Calculated properties

r2SCAN gives Sr₆GaAl (space group I4/mmm) a Sr-4d N(EF) per eV per Sr atom of 0.28, a Ga-4s N(EF) per eV per Ga atom of 0.033, a Ga-4p N(EF) per eV per Ga atom of 0.41 and an Al-3p N(EF) per eV per Al atom of 0.50.
r2SCAN+rVV10 with HSE06 band edges predicts that Ba on Cs's site in anti-CdCl2-type Cs2O (space group R-3m) (in the growth that favours it most) (remark: further charges may be stable) has a formation energy with the Fermi level at midgap of -0.28 eV.
HSE06 + spin-orbit coupling predicts that free holes in caesium hypophosphite (space group Pnma) (remark: The holes are so heavy that they may hop rather than move in bands, which the calculation assumes) has a maximum S²σ/τ at 600 K of 13 ×10¹⁰ W/(m K² s) and a maximum S²σ/τ at 900 K of 13 ×10¹⁰ W/(m K² s).
r2SCAN gives Li₃AgHg (space group C2/c) a Vzz(Hg) of 6.89 ×10²¹ V/m², a Hg quadrupolar asymmetry parameter ηQ of 0.14, a magnitude of e²qQ/h at the Hg site of 64.4 MHz and a highest NQR transition frequency for Hg of 32.3 MHz.
r2SCAN + spin-orbit coupling gives ZrMoMn4 (space group F-43m) a Mn orbital magnetic moment (spin quantization axis along b) of 0.008 μB and an orbital magnetic moment of manganese with spins along c of 0.004 μB.
HSE06 gives the (Ca_La + Si_Al) complex in rhombohedral lanthanum aluminum oxide (space group R-3c) a binding energy Eb (isolated defects minus complex) for EF at the VBM of -0.10 eV, a binding energy Eb (isolated defects minus complex) for EF at midgap of 0.15 eV and a binding energy Eb (isolated defects minus complex) for EF at the CBM of 0.15 eV.
r2SCAN with HSE06 band edges predicts that Mn on Ca's site in CaCrO4 (space group I41/amd) has a zero-phonon transition energy for hole capture by the q = 0 defect of 1.98 eV.
r2SCAN with HSE06 band edges gives Te_Sn in SnTe₃O₈ (space group Ia-3) (optimal growth conditions for forming the defect) (remark: further charges may be stable) a formation energy with the Fermi level at midgap of 0.80 eV.
r2SCAN gives Ag₅Au₂Ge (space group Pbam) a Vzz(Au) of -4.68 ×10²¹ V/m², an Au quadrupolar asymmetry parameter ηQ of 0.24, a magnitude of e²qQ/h at the Au site of 61.9 MHz and a highest NQR transition frequency for Au of 31.3 MHz.
r2SCAN predicts that SrIrGa₃ (space group Cmcm) has a Vzz(Ir) of -9.30 ×10²¹ V/m² and an Ir quadrupolar asymmetry parameter ηQ of 0.78.
r2SCAN predicts that LaYFe2Si2 (space group P4mm) has a Néel transition temperature of 433 K, a MFA critical temperature Tc of 574 K, a ΘCW of 20 K, a bandwidth of the spin-wave dispersion of 608 meV, a maximum spin-wave velocity of 130 km/s and a lowest spin-wave speed c_min of 23 km/s.
r2SCAN gives Ca₂PbSi₃O₉ (space group P-1) an electron polaron mass of 4.6 m_e.
r2SCAN+rVV10 predicts that Ir-193 Moessbauer spectrometry of Cs₂LiIrCl₆ (space group P-3m1) has a nuclear quadrupole splitting of Ir of 0.08 mm/s, a Vzz(Ir) of 0.54 ×10²¹ V/m² and an Ir quadrupolar asymmetry parameter ηQ of 0.00.
G0W0 and the Bethe-Salpeter equation, for the lowest exciton, which may be dark or indirect predicts that tetragonal scheelite bismuth orthovanadate (at the r²SCAN equilibrium geometry) (remark: estimated for the indirect exciton, with the direct one at 3.07 eV) has a computed optical bandgap of 3.00 eV.
r2SCAN gives glassy Sb₃₅Se₆₅ (at.%) a static relative permittivity εr of 20.520.
r2SCAN predicts that LaIrSiH (space group P4/nmm) has a magnitude of e²qQ/h at the Ir site of 44.3 MHz and a highest NQR transition frequency for Ir of 22.1 MHz.